[GGA-PBE] vacancy-ordered double perovskite cesium hexachloroplatinate (No. 225), V_Pt× defect, 36-atom host supercell: total magnetization of the cell = 4 μ_B, maximum local spin moment = 0.802 μ_B
[r²SCAN] Sn₄RuMg (No. 140), Ru_Mg× defect, supercell size: 24 atoms, reference: pure elements: formation enthalpy = 1.11 eV
[DFT-LDA] ordered AlSb₀.₇₅As₀.₂₅ (No. 215): enthalpy of formation = -0.25 eV atom⁻¹
[SevenNet-0 (machine-learned potential)] Al₃ZrHf₄ (No. 187): Voigt–Reuss–Hill shear modulus = 24.11 GPa, modulus of elasticity (Hill average) = 67.43 GPa, C11 = 131.4 GPa, C12 = 95.32 GPa, C13 = 98.78 GPa, C33 = 147.8 GPa
[GGA-PBE] Ru₃OsB₈ (No. 38): D(E) averaged from about 0.4 eV below to about 0.4 eV above E_F = 0.229 states/eV per atom
[r²SCAN] BaSn5 (P6/mmm), Ge substituting for Sn (4-fold site), 20% Ge: D(E) averaged from about 0.4 eV below to about 0.4 eV above E_F = 0.443 states/eV per atom
[r²SCAN] ordered In₀.₅Al₀.₅Sb (No. 160), Hg_In defect, sublattice concentration 1/7 (remark: doubtful: it includes the strain energy of another functional's geometry): energy of substitution = 1.01 eV
[GGA-PBEsol] Ta2TiC3 (Immm), neutral C vacancy (site 2 of 2), 30-atom cell: D(E) averaged from about 0.4 eV below to about 0.4 eV above E_F = 0.304 states/eV per atom
[optB88-vdW] NbS₂Cl₂ (No. 12), 2D sheet, 2L: cleavage energy = 0.39 J/m²
[GGA-PBE] ordered In₀.₈Ga₀.₂As (100) surface (No. 44), t_film = 6.5 Å: conduction band minimum below the vacuum level = 4.40 eV
[HSE06@PBE] ordered ZnS₀.₅Se₀.₅ (No. 160), V_Se× defect (site 2 of 2), 32-atom host supercell: calculated widest gap in the density of states around E_F = 2.104 eV, calculated gap between the highest occupied and lowest unoccupied levels = 2.104 eV
[PET-MAD-S 1.6 (machine-learned potential)] Sb2SSeI2 (Pmn21), neutral S interstitial, 24-atom cell, from the pure elements (remark: doubtful: it includes the strain energy of another functional's geometry): formation enthalpy = 1.51 eV